Computed values

## gaseous ScCl3(PH3)
PBE0-D3(BJ) results
Sc-L bond length (L bound through Cl): 2.291 Å
Sc-L bond length (L bound through P): 2.719 Å
IAO partial charge of the central Sc atom: 1.17 e
q_Bader(Sc), central atom: 1.96 e

## gaseous ScCl2, name: scandium dichloride
ωB97X-D3(BJ) results
center–ligand internuclear distance R(Sc–Cl): 2.355 Å
angle between two Sc–Cl bonds: 179 °

## ligand redistribution ScCl3(g) + BH3(g) → ScHCl2(g) + BH2Cl(g)
ωB97X-D3(BJ) results
Sc–Cl bond distance (reacting bond, first reactant): 2.27 Å
Mayer bond order of the first reactant's reacting scandium–chlorine bond: 1.09
Hirshfeld charge of Sc in the first reactant: 0.70 e
reacting B-H bond distance in reactant 2: 1.20 Å
B–H Mayer bond order in the second reactant (reacting bond): 0.98
B Hirshfeld charge (reactant 2): 0.18 e

## gaseous ScCl2(OiPr)⁻, doublet, anion of: dichloro(isopropoxo)scandium
ωB97X-D3(BJ) results
center–ligand internuclear distance R(Sc–Cl): 2.417 Å
d(Sc–O): 1.916 Å
angle between two Sc–Cl bonds: 122 °
∠Cl–Sc–O: 119 °

## intermediate in the gas-phase ligand-exchange reaction ScCl3 + Al(CH3)3 → Sc(CH3)Cl2 + Al(CH3)2Cl, singlet, with both the old and the new bonds
ωB97X-D3(BJ) results
length of the Sc–Cl bond that is cleaved in the reaction: 2.40 Å
bond order (Mayer) of the Sc–Cl bond broken on going from reactants to products: 0.70
length of the Al–C bond that is cleaved in the reaction: 2.10 Å
bond order (Mayer) of the Al–C bond broken on going from reactants to products: 0.61
Sc–C distance (bond formed in the reaction): 2.25 Å
bond order (Mayer) of the Sc–C bond formed on going from reactants to products: 0.60

## gaseous ScCl2(OMe), name: dichloro(methoxo)scandium
ωB97X-D3(BJ) results
center–ligand internuclear distance R(Sc–Cl): 2.302 Å
d(Sc–O): 1.820 Å
angle between two Sc–Cl bonds: 123 °
∠Cl–Sc–O: 119 °

## precursor complex in the gas-phase ligand metathesis of ScCl3 with SiH(CH3)3 giving ScHCl2 and SiCl(CH3)3, singlet
ωB97X-D3(BJ) results
length of the Sc–Cl bond that is cleaved in the reaction: 2.29 Å
bond order (Mayer) of the Sc–Cl bond broken on going from reactants to products: 1.01
length of the Si–H bond that is cleaved in the reaction: 1.53 Å
bond order (Mayer) of the Si–H bond broken on going from reactants to products: 0.64
Sc–H distance (bond formed in the reaction): 2.00 Å
bond order (Mayer) of the Sc–H bond formed on going from reactants to products: 0.29

## gaseous ScCl2(OiPr)⁺, doublet, cation of: dichloro(isopropoxo)scandium
ωB97X-D3(BJ) results
center–ligand internuclear distance R(Sc–Cl): 2.221 Å
d(Sc–O): 2.035 Å
angle between two Sc–Cl bonds: 120 °
Cl-Sc-O bond angle (min.): 104 °
largest ∠Cl–Sc–O: 109 °

## reactant-side complex on the gas-phase abstraction pathway from ScCl3 + H to ScCl2 + HCl, doublet
ωB97X-D3(BJ) results
length of the Sc–Cl bond that is cleaved in the reaction: 2.35 Å
bond order (Mayer) of the Sc–Cl bond broken on going from reactants to products: 0.85
H–Cl distance (bond formed in the reaction): 1.93 Å
bond order (Mayer) of the H–Cl bond formed on going from reactants to products: 0.26

## gaseous ScCl2(NHMe), name: dichloro(methylamido)scandium
ωB97X-D3(BJ) results
center–ligand internuclear distance R(Sc–Cl): 2.306 Å
d(Sc–N): 1.933 Å
angle between two Sc–Cl bonds: 129 °
Cl-Sc-N bond angle (min.): 115 °
largest ∠Cl–Sc–N: 116 °

## gaseous ScCl2(NCO)
PBE0-D3(BJ) results
Sc-L bond length (L bound through Cl): 2.277 Å
Sc-L bond length (L bound through N): 1.963 Å
IAO partial charge of the central Sc atom: 1.39 e
q_Bader(Sc), central atom: 2.05 e

## pre-reactive complex for the protonolysis reaction ScCl3 + N2H4 → Sc(NH2NH)Cl2 + HCl in the gas phase, singlet
ωB97X-D3(BJ) results
length of the Sc–Cl bond that is cleaved in the reaction: 2.31 Å
bond order (Mayer) of the Sc–Cl bond broken on going from reactants to products: 0.99
length of the H–N bond that is cleaved in the reaction: 1.02 Å
bond order (Mayer) of the H–N bond broken on going from reactants to products: 0.98
Sc–N distance (bond formed in the reaction): 2.22 Å
bond order (Mayer) of the Sc–N bond formed on going from reactants to products: 0.54

## gaseous ScCl2(NH2)
PBE0-D3(BJ) results
Sc-L bond length (L bound through Cl): 2.300 Å
Sc-L bond length (L bound through N): 1.941 Å
IAO partial charge of the central Sc atom: 1.35 e
q_Bader(Sc), central atom: 2.01 e

## gas-phase adduct of ScCl3 with Si2H6 preceding the silylation step that forms Sc(SiH3)Cl2 and SiH3Cl, singlet
ωB97X-D3(BJ) results
length of the Sc–Cl bond that is cleaved in the reaction: 2.29 Å
bond order (Mayer) of the Sc–Cl bond broken on going from reactants to products: 1.03
breaking Si–Si bond length: 2.34 Å
Mayer index for the Si–Si bond that undergoes scission: 0.91
Sc–Si distance (bond formed in the reaction): 3.16 Å
bond order (Mayer) of the Sc–Si bond formed on going from reactants to products: 0.20

## gaseous ScCl2(NEtMe)⁻, doublet, anion of: dichloro(ethylmethylamido)scandium
ωB97X-D3(BJ) results
center–ligand internuclear distance R(Sc–Cl): 2.417 Å
d(Sc–N): 2.055 Å
angle between two Sc–Cl bonds: 122 °
Cl-Sc-N bond angle (min.): 116 °
largest ∠Cl–Sc–N: 122 °